{"compound": "tetragonal FePt₂Ni", "space_group": "P4mm", "system": "point defect V_Fe⁰, 32-atom supercell, elemental reference states", "method": "r2SCAN meta-GGA", "formation energy [eV]": 1.52}
{"compound": "orthorhombic Ti₈FeCo₇", "space_group": "Cmmm", "system": "middle pair", "method": "r2SCAN+rVV10", "remark": "doubtful: it includes the strain energy of another functional's geometry", "pair interaction energy (negative = attractive) [eV]": 0.009}
{"compound": "CaMgGe", "space_group": "P4/nmm", "system": "neutral Ge interstitial, 48-atom cell, from the pure elements", "method": "DFT (PBEsol)", "formation energy [eV]": 1.27}
{"compound": "tetragonal La₂GaAl₇", "space_group": "P4mm", "system": "point defect Ce_La (next to 12 Al and 4 Ga), 1 out of 8", "method": "DFT (PBEsol)", "energy of substitution [eV]": 0.49}
{"compound": "tetragonal MgTa₂Pd₉", "space_group": "P4/mmm", "system": "point defect Nᵢ⁰, 24-atom supercell", "method": "MS-PBEl", "near-Fermi-level density of states (DOS, window half-width ≈ 0.4 eV) [states/eV per atom]": 0.307}
{"compound": "monoclinic NbTi₅O₁₂", "space_group": "C2/m", "method": "r2SCAN meta-GGA", "near-Fermi-level density of states (DOS, window half-width ≈ 0.4 eV) [states/eV per atom]": 0.454}
{"compound": "Pd9ZnBi2", "space_group": "P4/mmm", "system": "neutral Zn-on-Bi antisite, 24-atom cell, from the pure elements", "method": "HSE06 hybrid DFT", "remark": "doubtful: it includes the strain energy of another functional's geometry", "formation energy [eV]": 0.53}
{"compound": "tetragonal Sr₂AgCu₃P₄", "space_group": "P4̄m2", "system": "point defect V_P⁰ (site 2 of 3), 30-atom supercell, elemental reference states", "method": "HSE06 hybrid DFT", "remark": "doubtful: it includes the strain energy of another functional's geometry", "formation energy [eV]": -0.12}
{"compound": "monoclinic Y₆C₂N", "space_group": "C2/m", "system": "(010) surface, film thickness 3.5 Å", "method": "r2SCAN+SOC", "electron work function [eV]": 2.80}
{"compound": "MnP-type RhSb", "system": "(001) surface, film thickness 6.3 Å", "method": "HSE06 hybrid DFT", "remark": "doubtful: it includes the strain energy of another functional's geometry", "surface energy σ [J m-2]": 1.06}
{"compound": "brownmillerite Sr2In2O5", "space_group": "Ima2", "system": "P substituting for O (site 1 of 3), 1 in 20", "method": "r2SCAN meta-GGA", "total spin magnetic moment of the cell [Bohr magnetons]": 0.999, "maximum local spin moment [Bohr magnetons]": 0.369}
{"compound": "tetragonal Hf₅Ru₄In", "space_group": "P4/mmm", "system": "(110) surface, film thickness 9.0 Å", "method": "r2SCAN+SOC", "electron work function [eV]": 4.36}
{"compound": "BaSrF2", "space_group": "R-3m", "system": "(11-20) surface, 11.0 Å film", "method": "r2SCAN-L", "near-Fermi-level density of states (DOS, window half-width ≈ 0.2 eV) [states/eV per atom]": 0.301}
{"compound": "orthorhombic BaSrZnP₂", "space_group": "Cmc2₁", "system": "(100) surface, film thickness 8.5 Å", "method": "DFT-LDA", "calculated bandgap energy [eV]": 0.84}
{"compound": "tetragonal VCu₂", "space_group": "I4/mmm", "system": "(110) surface, film thickness 8.8 Å", "method": "r2SCAN meta-GGA", "near-Fermi-level density of states (DOS, window half-width ≈ 0.2 eV) [states/eV per atom]": 0.888}
{"compound": "rhombohedral NiCu₂Sn₄", "space_group": "R3̄m", "system": "(0001) surface, film thickness 8.8 Å", "method": "HSE06 hybrid DFT", "electron work function [eV]": 4.07}
{"compound": "trigonal NbW₃Se₄Te₄", "space_group": "P3m1", "system": "point defect Mo_W (site 2 of 3), 1 out of 9", "method": "r2SCAN meta-GGA", "near-Fermi-level density of states (DOS, window half-width ≈ 0.4 eV) [states/eV per atom]": 0.244}
{"compound": "tetragonal MgZr", "space_group": "P4/nmm", "system": "(101) surface, film thickness 8.7 Å", "method": "DFT-LDA", "remark": "doubtful: it includes the strain energy of another functional's geometry", "surface energy σ [J m-2]": 1.40}
{"compound": "Sr2CoNbO6", "space_group": "Fm-3m", "method": "DD-PBE0", "calculated maximum bandgap in the neighbourhood of the Fermi energy [eV]": 3.244, "calculated energy gap between occupied and unoccupied states [eV]": 3.244}
{"compound": "trigonal PdPt₂NiGe₂", "space_group": "P3m1", "method": "DFT (PBEsol)", "near-Fermi-level density of states (DOS, window half-width ≈ 0.4 eV) [states/eV per atom]": 0.371}
{"compound": "Ti6GaN", "space_group": "R-3", "method": "HSE06 hybrid DFT", "remark": "doubtful: it includes the strain energy of another functional's geometry", "E_f [eV/atom]": -0.66}
{"compound": "CuAl2-type diiron boride", "system": "point defect O_B, doped with 12.5% oxygen", "method": "HSEsol", "remark": "doubtful: the cell isn't fully relaxed", "near-Fermi-level density of states (DOS, window half-width ≈ 0.4 eV) [states/eV per atom]": 0.294, "spin polarization P close to the Fermi level [%]": -32.17, "total spin magnetic moment of the cell [Bohr magnetons]": 44.44, "maximum local spin moment [Bohr magnetons]": 3.089}
{"compound": "rhombohedral HgZn₂S₂Se", "space_group": "R3m", "method": "HSE06 hybrid DFT", "average volume per atom [Å^3/atom]": 22.9}
{"compound": "tetragonal Nb₂FeB₂", "space_group": "P4/mbm", "method": "r2SCAN meta-GGA", "lattice constant a [Å]": 5.932, "length of lattice vector c [Å]": 3.248}
{"compound": "monoclinic Ca₅Pd₂", "space_group": "C2/c", "system": "(001) surface, film thickness 7.6 Å", "method": "r2SCAN meta-GGA", "surface energy σ [J m-2]": 0.73}
{"compound": "rhombohedral Hg₂Zn₃Te₅", "space_group": "R3m", "method": "r2SCAN+D3(BJ)", "remark": "doubtful: it includes the strain energy of another functional's geometry", "E_f [eV/atom]": -0.36}
{"compound": "tetragonal Ti₃Cu", "space_group": "P4/mmm", "system": "(110) surface, film thickness 8.1 Å", "method": "r2SCAN meta-GGA", "electron work function [eV]": 4.00}
{"compound": "orthorhombic K₂LiInAs₂", "space_group": "Cmce", "system": "(110) surface, film thickness 4.9 Å", "method": "HSE06 hybrid DFT", "calculated minimum direct band gap [eV]": 1.334}
{"compound": "tetragonal Mg₄In₂N", "space_group": "I4₁/amd", "system": "(110) surface, film thickness 6.2 Å", "method": "HISS", "remark": "doubtful: it includes the strain energy of another functional's geometry", "surface energy σ [J m-2]": 1.02}
{"compound": "Zr3FeCu", "space_group": "C2/m", "method": "r2SCAN+rVV10", "remark": "doubtful: it includes the strain energy of another functional's geometry", "E_f [eV/atom]": 0.00}
{"compound": "monoclinic Sc₆Ge₂PTe₃", "space_group": "C2/m", "system": "point defect V_Te⁰ (site 1 of 2), 36-atom supercell, elemental reference states", "method": "DFT (PBEsol)", "formation energy [eV]": 3.51}
{"compound": "tetragonal CrPd₆Ga", "space_group": "P4/mmm", "system": "point defect Co_Pd (next to 4 Cr and 8 Pd), 1 out of 24", "method": "HSE06 hybrid DFT", "remark": "doubtful: the cells may be in different spin or electronic states, so their differences needn't come from the stated change", "energy of substitution [eV]": -1.07}